DFT results

compound & functional & density of states within about 0.4 eV of the Fermi energy [states/eV per atom] & Voigt–Reuss–Hill shear modulus [GPa] & VRH Young's modulus [GPa] & stiffness matrix element C11 [GPa] & stiffness matrix element C12 [GPa] & stiffness matrix element C44 [GPa] \\
\hline
B2 ScAl & DFT-PBEsol & 0.489 & 45.46 & 115.1 & 99.53 & 73.12 & 97.03 \\